{"formula": "bare Cu(111) surface", "case": "C atom (in a molecule with no bond to the surface; bonded to H and 2 C; one of 2 alike) of intact adsorbed pyrrole, surface coverage 1.14 nm⁻²", "xc": "PBEsol ΔSCF on r2SCAN+rVV10 geometries", "remark": "its lab check passed, but had no case like this; a charge-transfer final state, so the main line may lie higher", "binding energy of the C 1s photoemission line (zero at the Fermi level, calibrated using one measured line) [eV]": 284.59}
{"formula": "clean platinum (111) surface", "case": "ordered monolayer of the sulfonic acid C4H10O3S (R-SO3H → RSO3* + ½ H2, R = butyl), Γ = 4.28 molecules nm⁻², 2/cell", "xc": "r2SCAN+rVV10 on rev-vdW-DF2 geometries", "remark": "this kind of calculation missed its lab check; such changes were mostly too negative; includes a rearrangement of the surface", "work function shift ΔΦ on coating [eV]": -1.31}
{"formula": "bilayer of GaSe-type GaInS2 (S-Ga-In-S from the bottom) on HfSe2 sliding from AbC AbbA to AbC BccB stacking", "case": "anion positions in capital letters, lowest plane first, strained to remove the lattice mismatch", "xc": "rev-vdW-DF2", "remark": "not checked against measurements", "lattice const. [Å]": 3.734, "change in the electrostatic potential discontinuity, top-side minus bottom-side vacuum [mV]": -25.8, "switchable out-of-plane polarization P_2D (half the absolute change in dipole per area) [pC/m]": 0.114}
{"formula": "pristine am-Al2O3 surface", "case": "O atom (in C5H7O2; bonded to C, and to Al of the surface; one of 2 alike) of reacted acetylacetone (enol) (split into C5H7O2 (on Al) and H (on O)), surface coverage 0.90 nm⁻²", "xc": "HSE06 ΔSCF on r2SCAN+rVV10 geometries", "remark": "not checked against measurements; one small patch, and a learned potential made the glass; other products may be lower", "O 1s core-electron binding energy (CEBE) shift referenced to O attached to C in an isolated Hacac molecule [eV]": 1.05}